scattering in proportion to the density of states in r2SCAN with spin-orbit coupling predicts that H6InK2Rh (Fm-3m, cubic) (temperature: 300, doping: 20) has a Seebeck coefficient at 300 K and an electron concentration of 10²⁰ cm⁻³ with a scattering rate proportional to the density of states of -102 μV K⁻¹ and a thermopower at p = 10²⁰ cm⁻³ and T = 300 K with a scattering rate proportional to the density of states of 11 μV K⁻¹.